{"formula": "amorphous InGaZnO_x (In/Ga/Zn molar ratio 1/1/4)", "case": "In atom (bonded to 4 O at 2.03 to 2.10 Å), melt-quench model no. 5, without defects", "xc": "LAK on r2SCAN geometries", "remark": "such values missed their lab check, which had only other elements; a learned potential made the glass", "quadrupole coupling C_Q of ¹¹⁵In [MHz]": -182}
{"formula": "amorphous InGaO_x (In/Ga = 2/1)", "case": "In atom (bonded to 6 O; 3.19 Å from the defect) at an O vacancy holding two H (charge +2; as one H on metal and a hydroxyl; the missing O was bonded to 1 In and 2 Ga; nearest metals Ga at 2.0 Å, Ga at 2.1 Å, In at 2.4 Å, In at 3.0 Å and Ga at 3.7 Å)", "xc": "HSE06 on r2SCAN geometries", "remark": "such values missed their lab check, which had only other elements; a learned potential made the glass; the sign means little, as η is near 1", "quadrupole coupling C_Q of ¹¹⁵In [MHz]": 279}
{"formula": "amorphous InGaZnO_x (In/Ga/Zn molar ratio 2/3/1)", "case": "In atom (bonded to 6 O; to 5 O without the defect; 3.65 Å from the defect) at an O vacancy holding two H (charge 0; as two H on metals; the missing O was bonded to 1 In and 2 Ga; nearest metals Ga at 1.8 Å, In at 2.2 Å, Ga at 2.4 Å, Ga at 3.4 Å and Ga at 3.8 Å)", "xc": "r2SCAN", "remark": "such values missed their lab check, which had only other elements; a learned potential made the glass", "quadrupole coupling C_Q of ¹¹⁵In [MHz]": -323, "field-gradient asymmetry η": 0.36}
{"formula": "amorphous InZnO_x (In/Zn = 2/1)", "case": "In atom (bonded to 5 O at 2.06 to 2.30 Å), melt-quench model no. 7, without defects", "xc": "LAK on r2SCAN geometries", "remark": "such values missed their lab check, which had only other elements; a learned potential made the glass", "quadrupole coupling C_Q of ¹¹⁵In [MHz]": 213}
{"formula": "amorphous InGaZnO_x (In/Ga/Zn molar ratio 3/1/1)", "case": "In atom (bonded to 6 O at 2.08 to 2.61 Å), melt-quench model no. 7, without defects", "xc": "r2SCAN with semicore states", "remark": "such values missed their lab check, which had only other elements; a learned potential made the glass", "quadrupole coupling C_Q of ¹¹⁵In [MHz]": 302}
{"formula": "amorphous InGaZnO_x (In/Ga/Zn molar ratio 2/1/2)", "case": "In atom (bonded to 5 O; 2.58 Å from the defect) at an O vacancy (charge +2; the missing O was bonded to 1 In, 1 Ga and 2 Zn; nearest metals Ga at 2.1 Å, Zn at 2.4 Å, In at 2.6 Å, Zn at 2.8 Å and In at 3.1 Å)", "xc": "HSE06 on r2SCAN geometries", "remark": "such values missed their lab check, which had only other elements; a learned potential made the glass; includes a lasting rearrangement of the glass", "quadrupole coupling C_Q of ¹¹⁵In [MHz]": 192}
{"formula": "amorphous InGaZnO_x (In/Ga/Zn molar ratio 1/1/2)", "case": "In atom (bonded to 6 O at 2.10 to 2.32 Å), melt-quench model no. 8, without defects", "xc": "r2SCAN with semicore states", "remark": "such values missed their lab check, which had only other elements; a learned potential made the glass", "quadrupole coupling C_Q of ¹¹⁵In [MHz]": -139}
{"formula": "amorphous In2O3", "case": "In atom (bonded to 7 O at 2.10 to 2.38 Å), defect-free, quenched sample 6", "xc": "r2SCAN with semicore states", "remark": "such values missed their lab check, which had only other elements; a learned potential made the glass", "quadrupole coupling C_Q of ¹¹⁵In [MHz]": 161}
{"formula": "amorphous InGaZnO_x (In/Ga/Zn molar ratio 1/3/6)", "case": "In atom (bonded to 4 O; 3.60 Å from the defect) at an O vacancy with one H 3.6 Å away (charge -1; as H on metal; the missing O was bonded to 4 Zn; the metals nearest to the vacant site are Zn at 1.6 Å, In at 1.6 Å, Zn at 1.9 Å, Zn at 3.3 Å and Zn at 3.5 Å)", "xc": "LAK on r2SCAN geometries", "remark": "such values missed their lab check, which had only other elements; a learned potential made the glass; metals trap two of the electrons, and in HSE06 such forms are almost never as stable as charge +1; the sign means little, as η is near 1", "quadrupole coupling C_Q of ¹¹⁵In [MHz]": 249}
{"formula": "amorphous InGaZnO_x (In/Ga/Zn molar ratio 3/2/1)", "case": "In atom (bonded to 6 O; 3.66 Å from the defect) at an O vacancy holding one H (charge +1; as H on metal; the missing O was bonded to 1 In, 1 Ga and 1 Zn; nearest metals Ga at 1.7 Å, In at 2.0 Å, Zn at 3.2 Å, Ga at 3.2 Å and In at 3.7 Å)", "xc": "LAK on r2SCAN geometries", "remark": "such values missed their lab check, which had only other elements; a learned potential made the glass; includes a lasting rearrangement of the glass", "quadrupole coupling C_Q of ¹¹⁵In [MHz]": -364}
{"formula": "amorphous InGaZnO4 of low density (5.24 g/cm³)", "case": "In atom (with a share of the trapped electrons; neighbours O at 2.10, 2.20, 2.25 and 2.63 Å; nearest metal In at 2.83 Å; 4.36 Å from the defect) at interstitial H (charge -1; as a hydroxyl; nearest metals Zn at 2.5 Å, Zn at 2.6 Å, In at 2.8 Å, Ga at 2.9 Å and Zn at 3.1 Å)", "xc": "r2SCAN", "remark": "such values missed their lab check, which had only other elements; a learned potential made the glass; the structure isn't a minimum in HSE06; metals trap two of the electrons, and in HSE06 such forms are almost never as stable as charge +1", "quadrupole coupling C_Q of ¹¹⁵In [MHz]": -366, "field-gradient asymmetry η": 0.75}
{"formula": "amorphous In-Ga-Zn oxide (In:Ga:Zn = 5:1:6)", "case": "In atom (bonded to 6 O at 2.09 to 2.32 Å), defect-free, quenched sample 6", "xc": "LAK on r2SCAN geometries", "remark": "such values missed their lab check, which had only other elements; a learned potential made the glass", "quadrupole coupling C_Q of ¹¹⁵In [MHz]": -152}
{"formula": "amorphous InGaO_x (In/Ga = 1/1)", "case": "In atom (bonded to 5 O at 2.07 to 2.17 Å), melt-quench model no. 6, without defects", "xc": "LAK on r2SCAN geometries", "remark": "such values missed their lab check, which had only other elements; a learned potential made the glass", "quadrupole coupling C_Q of ¹¹⁵In [MHz]": 229}
{"formula": "amorphous InGaZnO_x (In/Ga/Zn molar ratio 3/1/2)", "case": "In atom (bonded to 5 O; to 6 O without the defect; 2.28 Å from the defect) at an O vacancy with one H 2.3 Å away (charge -1; as H on metal; the missing O was bonded to 3 In and 1 Ga; the metals nearest to the vacant site are Ga at 1.8 Å, In at 2.1 Å, In at 2.3 Å, In at 2.7 Å and Zn at 3.0 Å)", "xc": "LAK on r2SCAN geometries", "remark": "such values missed their lab check, which had only other elements; a learned potential made the glass; the structure isn't a minimum in HSE06; it may ionize in a larger cell; metals trap two of the electrons, and in HSE06 such forms are almost never as stable as charge +1; the sign means little, as η is near 1", "quadrupole coupling C_Q of ¹¹⁵In [MHz]": -113}
{"formula": "amorphous InGaZnO_x (In/Ga/Zn molar ratio 10/1/1)", "case": "In atom (bonded to 5 O and 1 H; to 6 O without the defect; 2.17 Å from the defect) at an O vacancy holding two H (charge 0; as two H on metals; the missing O was bonded to 3 In and 1 Ga; nearest metals Ga at 1.8 Å, In at 2.3 Å, In at 2.4 Å, In at 2.5 Å and In at 3.6 Å)", "xc": "LAK on r2SCAN geometries", "remark": "such values missed their lab check, which had only other elements; a learned potential made the glass; includes a lasting rearrangement of the glass", "quadrupole coupling C_Q of ¹¹⁵In [MHz]": -177}
{"formula": "amorphous InZnO_x (In/Zn = 1/2)", "case": "In atom (bonded to 6 O; 3.36 Å from the defect) at interstitial H (charge +1; as a hydroxyl; nearest metals Zn at 2.5 Å, In at 2.6 Å, Zn at 2.6 Å, Zn at 2.6 Å and In at 3.0 Å)", "xc": "HSE06 on r2SCAN geometries", "remark": "such values missed their lab check, which had only other elements; a learned potential made the glass; includes a lasting rearrangement of the glass; the sign means little, as η is near 1", "quadrupole coupling C_Q of ¹¹⁵In [MHz]": -120}
{"formula": "amorphous InGaO_x (In/Ga = 1/2)", "case": "In atom (bonded to 5 O; 3.45 Å from the defect) at an O vacancy (charge 0; the missing O was bonded to 2 In and 2 Ga; nearest metals In at 1.8 Å, Ga at 2.1 Å, Ga at 2.1 Å, In at 2.6 Å and Ga at 3.3 Å)", "xc": "LAK on r2SCAN geometries", "remark": "such values missed their lab check, which had only other elements; a learned potential made the glass", "quadrupole coupling C_Q of ¹¹⁵In [MHz]": 226}
{"formula": "amorphous InZnO_x (In/Zn = 5/1)", "case": "In atom (neighbours O at 2.05, 2.05, 2.06 and 2.18 Å; nearest metal In at 3.16 Å; 2.43 Å from the defect) at an O vacancy (charge +2; the missing O was bonded to 4 In; nearest metals In at 2.4 Å, In at 2.4 Å, In at 2.5 Å, In at 2.6 Å and Zn at 3.7 Å)", "xc": "HSE06 on r2SCAN geometries", "remark": "such values missed their lab check, which had only other elements; a learned potential made the glass", "quadrupole coupling C_Q of ¹¹⁵In [MHz]": 320, "field-gradient asymmetry η": 0.17}
{"formula": "amorphous InGaZnO_x (In/Ga/Zn molar ratio 2/1/3)", "case": "In atom (bonded to 5 O; 3.93 Å from the defect) at an O vacancy (charge 0; the missing O was bonded to 3 In and 1 Zn; nearest metals Zn at 1.9 Å, In at 1.9 Å, In at 2.1 Å, In at 2.3 Å and Ga at 3.3 Å)", "xc": "LAK on r2SCAN geometries", "remark": "such values missed their lab check, which had only other elements; a learned potential made the glass", "quadrupole coupling C_Q of ¹¹⁵In [MHz]": 243}
{"formula": "amorphous InGaZnO_x (In/Ga/Zn molar ratio 2/1/1)", "case": "In atom (with a share of the trapped electrons; neighbours O at 2.11, 2.12, 2.13 and 2.18 Å; nearest metal Zn at 2.83 Å; 2.09 Å from the defect) at an O vacancy (charge 0; the missing O was bonded to 3 In and 1 Zn; nearest metals Zn at 1.5 Å, In at 2.1 Å, In at 2.1 Å, In at 2.6 Å and In at 3.5 Å)", "xc": "HSE06 on r2SCAN geometries", "remark": "such values missed their lab check, which had only other elements; a learned potential made the glass; it may ionize in a larger cell", "quadrupole coupling C_Q of ¹¹⁵In [MHz]": 153, "field-gradient asymmetry η": 0.63}
{"formula": "amorphous InGaZnO_x (In/Ga/Zn molar ratio 5/1/3)", "case": "In atom (bonded to 6 O; 3.71 Å from the defect) at an O vacancy with one H 2.4 Å away (charge -1; as H on metal; the missing O was bonded to 2 In, 1 Ga and 1 Zn; the metals nearest to the vacant site are In at 1.5 Å, In at 1.8 Å, Zn at 2.6 Å, Ga at 2.9 Å and Zn at 3.7 Å)", "xc": "LAK on r2SCAN geometries", "remark": "such values missed their lab check, which had only other elements; a learned potential made the glass; it may ionize in a larger cell; metals trap two of the electrons, and in HSE06 such forms are almost never as stable as charge +1", "quadrupole coupling C_Q of ¹¹⁵In [MHz]": 128}
{"formula": "amorphous InGaZnO_x (In/Ga/Zn molar ratio 4/2/3)", "case": "In atom (bonded to 5 O; 3.79 Å from the defect) at an O vacancy holding one H (charge -1; as H on metal; the missing O was bonded to 2 In and 1 Ga; nearest metals In at 1.8 Å, In at 1.8 Å, Ga at 2.1 Å, In at 3.1 Å and Ga at 3.2 Å)", "xc": "LAK on r2SCAN geometries", "remark": "such values missed their lab check, which had only other elements; a learned potential made the glass; it may ionize in a larger cell; metals trap two of the electrons, and in HSE06 such forms are almost never as stable as charge +1", "quadrupole coupling C_Q of ¹¹⁵In [MHz]": -283}
{"formula": "amorphous InGaZnO_x (In/Ga/Zn molar ratio 4/1/1)", "case": "In atom (bonded to 6 O; 3.32 Å from the defect) at an O vacancy with one H 4.1 Å away (charge -1; as H on metal; the missing O was bonded to 3 In and 1 Ga; the metals nearest to the vacant site are In at 1.6 Å, In at 1.7 Å, In at 2.5 Å, In at 3.3 Å and In at 3.4 Å)", "xc": "r2SCAN", "remark": "such values missed their lab check, which had only other elements; a learned potential made the glass; it may ionize in a larger cell; metals trap two of the electrons, and in HSE06 such forms are almost never as stable as charge +1", "quadrupole coupling C_Q of ¹¹⁵In [MHz]": 274, "field-gradient asymmetry η": 0.73}
{"formula": "amorphous InZnO_x (In/Zn = 1/1)", "case": "In atom (bonded to 5 O; 3.32 Å from the defect) at an O vacancy holding one H (charge -1; as H on metal; the missing O was bonded to 1 In and 3 Zn; nearest metals Zn at 2.2 Å, Zn at 2.2 Å, Zn at 2.2 Å, In at 2.3 Å and Zn at 2.7 Å)", "xc": "r2SCAN", "remark": "such values missed their lab check, which had only other elements; a learned potential made the glass; it may ionize in a larger cell; metals trap two of the electrons, and in HSE06 such forms are almost never as stable as charge +1; the sign means little, as η is near 1", "quadrupole coupling C_Q of ¹¹⁵In [MHz]": -120, "field-gradient asymmetry η": 0.90}